When Sn5S2Se2Te (R3m) is calculated with HSE06, the theoretical Eg is 0.31 eV.
When ZrOS (P4/nmm) (on the lattice of UOS) is calculated with PBEsol+U, the theoretical Eg is 1.28 eV.
We ran r2SCAN+SOC on Hg2RhAl3 (R-3m) (at 10 GPa) and found that its theoretical Eg is 0.00 eV.
We ran HSE06 on Ga4AlAs2Sb3 (Imm2) (+1% biaxial strain in the (100) plane) and found that its theoretical Eg is 0.70 eV.
When In4Al2P5As (P3m1) is calculated with r2SCAN+D3(BJ), the theoretical Eg is 1.22 eV.
When CoCu6Al7 (P2/m) (+0.75% biaxial strain in the (001) plane) is calculated with HSE06, the theoretical Eg is 0.00 eV.
When Pb3HgS4 (P-43m) is calculated with HSE06, the theoretical Eg is 0.67 eV.
When CF2OS (P2_1/c) (-0.75% biaxial strain in the (010) plane) is calculated with r2SCANh, the theoretical Eg is 4.66 eV.
We ran rVV10 on C6H14N8NiO2 (P2_1/c) (at 2 GPa) and found that its theoretical Eg is 1.14 eV.
When Cs2ZnSi (Cmcm) (-3% biaxial strain in the (001) plane) is calculated with r²SCAN, the theoretical Eg is 0.87 eV.
Measurements on SiO2 (phase not stated) find a band gap of 9.0 eV (indirect). When coesite (SiO2) is calculated with HSE06, the theoretical Eg is 7.63 eV.
We ran HSE06 on CoCuP (F-43m) and found that its theoretical Eg is 0.00 eV.
When KMg4Bi3 (P4/mmm) is calculated with r2SCAN+D3(BJ), the theoretical Eg is 0.65 eV.
When CeFeGa2 (Cmcm) is calculated with r2SCAN+rVV10, the theoretical Eg is 0.00 eV.
We ran GW (G₀W₀@PBE) on Ga2In2P3As (Cmm2) (Cmm2 order) and found that its theoretical Eg is 1.26 eV.
When PuZn2 (Fd-3m) is calculated with mBEEF, the theoretical Eg is 0.00 eV.
We ran HSE06 on BaSnSb2O8 (C2/m) and found that its theoretical Eg is 3.60 eV.
We ran HSE06+D3 on CBr4 (I-42m) (at 2 GPa) and found that its theoretical Eg is 3.80 eV.
We ran HISS+SOC on Ni2Ge (P-62m) (on the lattice of Pt2Ge) and found that its theoretical Eg is 0.00 eV.
Measurements on unstrained SiC (4H, P63mc) find a band gap of 3.2 eV (298 K). We ran rSCAN on 51R-SiC (+2.4% uniaxial strain along [0001]) and found that its theoretical Eg is 2.29 eV.
When HfRuIn5 (P4/mmm) is calculated with HSE06, the theoretical Eg is 0.00 eV.
We ran HSE06 on Ta2Nb2Ru5Co (Cm) (Cm order with 60% unlike pairs) and found that its theoretical Eg is 0.00 eV.
We ran revPBE0 on Ca2GeS4 (P2_1/m) (+2.4% uniaxial strain along [001], other dimensions held) and found that its theoretical Eg is 4.08 eV.
When Ni2VSi (Pmc2_1) is calculated with r²SCAN, the theoretical Eg is 0.00 eV.
We ran HSE06 on TlSe-type InGaSe2 (I4/mcm) (+1.2% biaxial strain in the (001) plane) and found that its theoretical Eg is 0.30 eV.
When Co2SiGe (P2_1) (on the lattice of Ru2SiGe) is calculated with PBEsol, the theoretical Eg is 0.00 eV.
We ran r²SCAN on B20 CrGe (P213) (+1.5% uniaxial strain along [111], other dimensions held) and found that its theoretical Eg is 0.00 eV.
We ran r²SCAN on IrNiPd4 (Amm2) (+1.5% biaxial strain in the (001) plane, other dimensions held) and found that its theoretical Eg is 0.00 eV.
When In7Te10 (R32) (+0.75% biaxial strain in the (0001) plane) is calculated with r2SCANh, the theoretical Eg is 1.86 eV.
We ran PBEsol on Cu9In4 (P-43m) (at 10 GPa) and found that its theoretical Eg is 0.00 eV.
When ScRh2Ga4 (R-3m) is calculated with r²SCAN, the theoretical Eg is 0.00 eV.
We ran HSE06 on Mg7NiO8 (P4/mmm) and found that its theoretical Eg is 3.53 eV.